Pt2Si (space group I4/mmm, no. 139); r2SCAN; free-carrier plasma frequency 7.4 eV; root-mean-square Fermi velocity 1.17 ×10⁶ m/s; sum of the spin-up and spin-down DOS at the Fermi energy 0.24 per eV per atom; λe-ph 0.26; electron–phonon transport coupling constant λtr 0.23; phonon energy at which the cumulative transport electron-phonon coupling reaches half its total 10 meV
D0a MoNi3; r2SCAN; free-carrier plasma frequency 3.9 eV; root-mean-square Fermi velocity 0.29 ×10⁶ m/s; sum of the spin-up and spin-down DOS at the Fermi energy 0.81 per eV per atom; λe-ph 0.32; electron–phonon transport coupling constant λtr 0.32; phonon energy at which the cumulative transport electron-phonon coupling reaches half its total 23 meV
Sr2Pt2Cu (space group Immm, no. 71); PBEsol+SOC; free-carrier plasma frequency 3.8 eV; root-mean-square Fermi velocity 0.58 ×10⁶ m/s; logarithmic average phonon frequency ω_log 10 meV; coupling-weighted RMS phonon energy 12 meV; λ⟨ω²⟩ 30 meV²; phonon energy at which the cumulative electron-phonon coupling λ(ω) reaches half its total 10 meV
W3Mo (space group P4/mmm); PBEsol+SOC; free-carrier plasma frequency 7.2 eV; root-mean-square Fermi velocity 0.83 ×10⁶ m/s; logarithmic average phonon frequency ω_log 20 meV; coupling-weighted RMS phonon energy 22 meV; λ⟨ω²⟩ 140 meV²; phonon energy at which the cumulative electron-phonon coupling λ(ω) reaches half its total 21 meV
MgAl2 (space group I4_1/amd, no. 141); r2SCAN; free-carrier plasma frequency 8.9 eV; root-mean-square Fermi velocity 1.19 ×10⁶ m/s; logarithmic average phonon frequency ω_log 23 meV; coupling-weighted RMS phonon energy 26 meV; λ⟨ω²⟩ 310 meV²; phonon energy at which the cumulative electron-phonon coupling λ(ω) reaches half its total 25 meV
Ba2PtCu (space group R3m, no. 160); r2SCAN; ωp (E ∥ a) 3.4 eV; c-axis plasma frequency 3.1 eV
Ta3C2 (space group R-3m, no. 166); r2SCAN; ωp (E ∥ a) 4.6 eV; c-axis plasma frequency 6.6 eV
Ti2NbC (space group C2/m, no. 12); r2SCAN; free-carrier plasma frequency 4.2 eV; root-mean-square Fermi velocity 0.35 ×10⁶ m/s; sum of the spin-up and spin-down DOS at the Fermi energy 0.79 per eV per atom; λe-ph 0.66; electron–phonon transport coupling constant λtr 0.76; phonon energy at which the cumulative transport electron-phonon coupling reaches half its total 15 meV
Sc3SnB (space group Pm-3m, no. 221); r2SCAN; free-carrier plasma frequency 1.5 eV; root-mean-square Fermi velocity 0.26 ×10⁶ m/s; sum of the spin-up and spin-down DOS at the Fermi energy 0.27 per eV per atom; λe-ph 0.16; electron–phonon transport coupling constant λtr 0.16; phonon energy at which the cumulative transport electron-phonon coupling reaches half its total 21 meV
LuFe2B2 (space group I4/mmm, no. 139); PBEsol; ħω_p (majority spin) 3.9 eV; N(EF) for majority spin 0.28 per eV per atom; majority-spin electron–phonon coupling constant λ 0.66; transport e-ph coupling strength of majority-spin electrons 0.62; Drude plasma energy ħω_p in the minority-spin channel 2.2 eV; minority-spin density of states at the Fermi level 0.32 per eV per atom
Sr7Bi3O2 (space group I4/mmm, no. 139); PBEsol+SOC; free-carrier plasma frequency 1.9 eV; root-mean-square Fermi velocity 0.34 ×10⁶ m/s; sum of the spin-up and spin-down DOS at the Fermi energy 0.37 per eV per atom; λe-ph 0.28; electron–phonon transport coupling constant λtr 0.31; phonon energy at which the cumulative transport electron-phonon coupling reaches half its total 9.1 meV
LaCoGe3 (space group I4mm, no. 107); r2SCAN; free-carrier plasma frequency 3.5 eV; root-mean-square Fermi velocity 0.50 ×10⁶ m/s; sum of the spin-up and spin-down DOS at the Fermi energy 0.35 per eV per atom; λe-ph 0.27; electron–phonon transport coupling constant λtr 0.28; phonon energy at which the cumulative transport electron-phonon coupling reaches half its total 18 meV
YIrAl5 (space group P4/mmm, no. 123); r2SCAN; free-carrier plasma frequency 4.7 eV; root-mean-square Fermi velocity 0.81 ×10⁶ m/s; sum of the spin-up and spin-down DOS at the Fermi energy 0.23 per eV per atom; λe-ph 0.25; electron–phonon transport coupling constant λtr 0.25; phonon energy at which the cumulative transport electron-phonon coupling reaches half its total 21 meV
CaSn (space group Cmcm, no. 63); r2SCAN; ωp (E ∥ a) 3.1 eV; ħω_p,b 2.3 eV; c-axis plasma frequency 3.2 eV
Rh2B (space group Pnma); r2SCAN; free-carrier plasma frequency 3.3 eV; root-mean-square Fermi velocity 0.26 ×10⁶ m/s; logarithmic average phonon frequency ω_log 16 meV; coupling-weighted RMS phonon energy 23 meV; λ⟨ω²⟩ 290 meV²; phonon energy at which the cumulative electron-phonon coupling λ(ω) reaches half its total 16 meV
BaRh2Sn2 (space group I4/mmm, no. 139); r2SCAN; free-carrier plasma frequency 3.5 eV; root-mean-square Fermi velocity 0.59 ×10⁶ m/s; logarithmic average phonon frequency ω_log 9.3 meV; coupling-weighted RMS phonon energy 12 meV; λ⟨ω²⟩ 37 meV²; phonon energy at which the cumulative electron-phonon coupling λ(ω) reaches half its total 8.4 meV
Ag3Sn (space group Imm2, no. 44); r2SCAN; free-carrier plasma frequency 7.2 eV; root-mean-square Fermi velocity 1.18 ×10⁶ m/s; sum of the spin-up and spin-down DOS at the Fermi energy 0.27 per eV per atom; λe-ph 0.40; electron–phonon transport coupling constant λtr 0.41; phonon energy at which the cumulative transport electron-phonon coupling reaches half its total 8.3 meV
CaNiCu2 (space group R-3m, no. 166); r2SCAN; ωp (E ∥ a) 4.1 eV; c-axis plasma frequency 3.8 eV
Ba5Ga5Sn (space group P-6m2, no. 187); PBEsol+SOC; free-carrier plasma frequency 2.5 eV; root-mean-square Fermi velocity 0.47 ×10⁶ m/s; sum of the spin-up and spin-down DOS at the Fermi energy 0.31 per eV per atom; λe-ph 0.49; electron–phonon transport coupling constant λtr 0.45; phonon energy at which the cumulative transport electron-phonon coupling reaches half its total 8.3 meV
BaAuGa (space group P213); r2SCAN; free-carrier plasma frequency 1.9 eV; root-mean-square Fermi velocity 0.42 ×10⁶ m/s; sum of the spin-up and spin-down DOS at the Fermi energy 0.22 per eV per atom; λe-ph 0.19; electron–phonon transport coupling constant λtr 0.19; phonon energy at which the cumulative transport electron-phonon coupling reaches half its total 9.0 meV
Mo2C (space group Pnnm); r2SCAN; free-carrier plasma frequency 6.1 eV; root-mean-square Fermi velocity 0.55 ×10⁶ m/s; logarithmic average phonon frequency ω_log 24 meV; coupling-weighted RMS phonon energy 33 meV; λ⟨ω²⟩ 830 meV²; phonon energy at which the cumulative electron-phonon coupling λ(ω) reaches half its total 21 meV
Cu7Ge (space group Fm-3m, no. 225); r2SCAN; free-carrier plasma frequency 6.3 eV; root-mean-square Fermi velocity 0.88 ×10⁶ m/s; logarithmic average phonon frequency ω_log 16 meV; coupling-weighted RMS phonon energy 18 meV; λ⟨ω²⟩ 67 meV²; phonon energy at which the cumulative electron-phonon coupling λ(ω) reaches half its total 16 meV
LaMn2Si2 (space group I4/mmm, no. 139); PBEsol; plasma energy ħω_p per spin 1.5 eV; DOS at EF per spin channel 0.77 per eV per atom; EPC constant λ (each spin) 1.12; electron–phonon transport coupling constant λtr for carriers of either spin 1.16
Sc3PtZn2 (space group P-3m1, no. 164); PBEsol+SOC; free-carrier plasma frequency 3.6 eV; root-mean-square Fermi velocity 0.34 ×10⁶ m/s; logarithmic average phonon frequency ω_log 10 meV; coupling-weighted RMS phonon energy 16 meV; λ⟨ω²⟩ 140 meV²; phonon energy at which the cumulative electron-phonon coupling λ(ω) reaches half its total 8.9 meV
YAuSn (space group P6_3mc, no. 186); r2SCAN; ωp (E ∥ a) 1.8 eV; c-axis plasma frequency 1.0 eV
Pd5AgP (space group P4/mmm, no. 123); r2SCAN; free-carrier plasma frequency 5.0 eV; root-mean-square Fermi velocity 0.62 ×10⁶ m/s; logarithmic average phonon frequency ω_log 14 meV; coupling-weighted RMS phonon energy 19 meV; λ⟨ω²⟩ 75 meV²; phonon energy at which the cumulative electron-phonon coupling λ(ω) reaches half its total 14 meV
Zr3Al2 (space group P4_2/mnm, no. 136); r2SCAN; free-carrier plasma frequency 2.7 eV; root-mean-square Fermi velocity 0.22 ×10⁶ m/s; logarithmic average phonon frequency ω_log 12 meV; coupling-weighted RMS phonon energy 16 meV; λ⟨ω²⟩ 240 meV²; phonon energy at which the cumulative electron-phonon coupling λ(ω) reaches half its total 12 meV
Zr6ON2 (space group Pnnm); r2SCAN; free-carrier plasma frequency 2.3 eV; root-mean-square Fermi velocity 0.22 ×10⁶ m/s; sum of the spin-up and spin-down DOS at the Fermi energy 0.67 per eV per atom; λe-ph 0.62; electron–phonon transport coupling constant λtr 0.64; phonon energy at which the cumulative transport electron-phonon coupling reaches half its total 21 meV
ScRu6P4 (space group P-6m2, no. 187); r2SCAN; ωp (E ∥ a) 2.1 eV; c-axis plasma frequency 4.5 eV
Nb2CTeSe (space group P3m1, no. 156); r2SCAN; free-carrier plasma frequency 1.9 eV; root-mean-square Fermi velocity 0.37 ×10⁶ m/s; logarithmic average phonon frequency ω_log 20 meV; coupling-weighted RMS phonon energy 25 meV; λ⟨ω²⟩ 190 meV²; phonon energy at which the cumulative electron-phonon coupling λ(ω) reaches half its total 18 meV
CaPt3P (space group P4/nmm, no. 129); PBEsol+SOC; free-carrier plasma frequency 3.5 eV; root-mean-square Fermi velocity 0.42 ×10⁶ m/s; sum of the spin-up and spin-down DOS at the Fermi energy 0.45 per eV per atom; λe-ph 0.82; electron–phonon transport coupling constant λtr 0.72; phonon energy at which the cumulative transport electron-phonon coupling reaches half its total 9.1 meV
LaRuSi2 (space group P21/m); r2SCAN; free-carrier plasma frequency 3.5 eV; root-mean-square Fermi velocity 0.42 ×10⁶ m/s; sum of the spin-up and spin-down DOS at the Fermi energy 0.48 per eV per atom; λe-ph 0.54; electron–phonon transport coupling constant λtr 0.51; phonon energy at which the cumulative transport electron-phonon coupling reaches half its total 17 meV